Computed values

compound	symmetry	functional	remark	result
SnSc₂N	R3̄m	r²SCAN	-	V/N 17.0 Å3/atom
K2CeTa5O15	P4/mbm	r2SCAN+U	-	total magnetic moment per atom 0.04 μ_B/atom
Sc3PtZn3Si2	P-62m	r²SCAN	-	interband part of Im ε(ω) at a photon energy of 0.5 eV 33; interband part of Im ε(ω) at a photon energy of 0.75 eV 37; interband part of Im ε(ω) at a photon energy of 1 eV 32; interband part of Im ε(ω) at a photon energy of 1.25 eV 24; interband part of Im ε(ω) at a photon energy of 1.5 eV 16; interband part of Im ε(ω) at a photon energy of 2 eV 20
PtThH	P2₁/m	r²SCAN	-	absorption cross section per unit volume of a small sphere in water from 400 to 700 nm 13 μm²/μm³; absorption cross section per unit volume of a small sphere in water from 700 to 1350 nm 8.2 μm²/μm³
UBaON₂	P4/mmm	r²SCAN	-	hole eff. mass (ab plane) 0.25 mₑ; hole effective mass along [001] 29 mₑ
Co₃Fe₂Mn	P4/mmm	r²SCAN	-	spontaneous magnetization 2.36 T; P(EF) 78 %
Cu4Sb	I4/m	r²SCAN	-	V/N 13.8 Å3/atom
MgAuZn2	I-4m2	r²SCAN	-	avg. Bader vol. (Mg) 5.6 Å³; avg. Bader vol. (Au) 26.1 Å³; avg. Bader vol. (Zn) 15.9 Å³
CrFe₂O₅	C2/c	r2SCAN+U shifted to the HSE06 gap	-	calculated absorption onset relative to the band gap 0.11 eV; photon energy at which the direct absorption coefficient reaches 10 μm⁻¹ 2.23 eV; optical absorption coefficient for vertical transitions at a wavelength of 589 nm 1.7 per μm; ideal solar cell efficiency for a 0.5 μm thick absorber with direct absorption only 19.2 %
Y4GaTeS2	P2/m	r²SCAN	-	N(EF) with SOC 0.41 per eV per atom
Mn₂Tl₃KCl₉	P3̄m1	r2SCAN+U+rVV10	-	current spin polarisation P 100 %
Zn₂VTi₃	Cmmm	r²SCAN	-	NN Ti–V separation 2.68 Å; NN Ti–Zn separation 2.70 Å
In₄La₃Li₂	C2/m	r²SCAN	-	La 5d PDOS at EF (states/eV/La atom) 0.44; La 4f PDOS at EF (states/eV/La atom) 0.027; In 5s PDOS at EF (states/eV/In atom) 0.010; In 5p PDOS at EF (states/eV/In atom) 0.10
Y2Pd2Ga	Immm	r²SCAN	metallic, and in good metals electrons carry most of the heat	ratio of bulk modulus to shear modulus 3.26; longitudinal speed of sound 4.41 km s⁻¹; speed of sound (transverse waves) 2.06 km s⁻¹; vm 2.32 km s⁻¹; Debye characteristic temperature 251 K; minimum lattice thermal conductivity 0.63 W m⁻¹ K⁻¹
Ta2PdS6	C2/m	r2SCAN+rVV10	-	elastic tensor component C44 23.7 GPa; elastic tensor component C55 19.0 GPa; elastic tensor component C66 11.0 GPa; elastic tensor component C15 5.2 GPa; elastic tensor component C25 2.6 GPa; elastic tensor component C35 19.9 GPa
PtFe₃Mo₆N₂	P2₁	r²SCAN	-	Pt magnetic moment 0.10 μ_B
CuDy₂RbSe₄	Cmcm	r2SCAN+rVV10	-	electron mass parallel to the a-axis 0.28 mₑ; electron mass parallel to the b-axis 1.0 mₑ; electron effective mass along c 2.2 mₑ
SnLiKAs₂	C2/m	HSE	-	calculated Eg^dir 0.64 eV; calculated band gap including spin-orbit coupling 0.59 eV; calculated Eg^dir (with SOC) 0.59 eV
Cd₃Ba₄Li₂P₆	Cmcm	r2SCAN+rVV10	-	ratio of bulk modulus to shear modulus 1.41; longitudinal speed of sound 4.53 km s⁻¹; speed of sound (transverse waves) 2.74 km s⁻¹; vm 3.02 km s⁻¹; Debye characteristic temperature 309 K; minimum lattice thermal conductivity 0.65 W m⁻¹ K⁻¹
Sc₂NaI₆	P3̄1c	r2SCAN+rVV10	-	main component Vzz of the EFG tensor at Na -0.016 ×10²¹ V/m²; quadrupole asymmetry parameter for sodium 0.00; modulus of the sodium nuclear quadrupole coupling e²Qq/h 0.041 MHz; maximum sodium nuclear quadrupole resonance (NQR) frequency 0.020 MHz; main component Vzz of the EFG tensor at I -17.9 ×10²¹ V/m²; quadrupole asymmetry parameter for iodine 0.53
GaCo₂Zr₅	I4/mcm	r²SCAN	-	per-atom electron population of the occupied Zr(4d) states 3.1; occupied Zr 4d band centre relative to EF -1.87 eV; per-atom electron population of the occupied Co(3d) states 7.8; occupied Co 3d band centre relative to EF -2.06 eV; per-atom electron population of the occupied Ga(4s) states 1.2; occupied Ga 4s band centre relative to EF -6.69 eV
Pd2TeO6	P42/mnm	r²SCAN	-	Pd 4d PDOS at EF (states/eV/Pd atom) 0.37; Te 5s PDOS at EF (states/eV/Te atom) 0.018; Te 5p PDOS at EF (states/eV/Te atom) 0.065; O 2p PDOS at EF (states/eV/O atom) 0.072
RhNi₃Ge₂	Pmc2₁	r²SCAN	-	avg. Bader vol. (Ni) 11.2 Å³; avg. Bader vol. (Rh) 15.3 Å³; avg. Bader vol. (Ge) 12.6 Å³
Pd₆ScSb₂	C2/m	r²SCAN	-	per-atom electron population of the occupied Sc(3d) states 1.8; occupied Sc 3d band centre relative to EF -3.14 eV; per-atom electron population of the occupied Pd(4d) states 9.4; occupied Pd 4d band centre relative to EF -3.20 eV; per-atom electron population of the occupied Sb(5s) states 1.5; occupied Sb 5s band centre relative to EF -10.42 eV
Bi₆In₂Ba₅	Pbam	r2SCAN+rVV10	-	occupied Bi 6s band centre relative to EF -10.39 eV; per-atom electron population of the occupied Bi(6p) states 4.2; occupied Bi 6p band centre relative to EF -1.72 eV
Hf3TiCu2	P4mm	r²SCAN	-	L* 79; CIE a* 0.00; b* (CIELAB color) 0.00; C* 0.00
Y12Pd5In	Immm	r²SCAN	-	L* 79; CIE a* -1; b* (CIELAB color) 5; C* 5
Ni₂Zr₂Hf	P4/mbm	r²SCAN	-	absorption cross section per unit volume of a small sphere in water from 400 to 700 nm 16 μm²/μm³; absorption cross section per unit volume of a small sphere in water from 700 to 1350 nm 3.9 μm²/μm³
InHf₂P	R3̄m	r²SCAN	-	L* 79; CIE a* -2; b* (CIELAB color) 0.00; C* 2
SnK₃As₃	Cm	r2SCAN+rVV10	-	DOS at the Fermi level 0.12 per eV per atom
FeLiF₄	C2/c	r2SCAN+U shifted to the HSE06 gap	-	refractive index na at 589 nm 1.46; real part of the refractive index for E ∥ b at 589 nm 1.47; refractive index along the c axis at 589 nm 1.47
K2SeF6	P-3m1	r²SCAN	-	main component Vzz of the EFG tensor at K -0.29 ×10²¹ V/m²; quadrupole asymmetry parameter for potassium 0.00; modulus of the potassium nuclear quadrupole coupling e²Qq/h 0.421 MHz; maximum potassium nuclear quadrupole resonance (NQR) frequency 0.211 MHz; main component Vzz of the EFG tensor at Se 0.069 ×10²¹ V/m²; quadrupole asymmetry parameter for selenium 0.00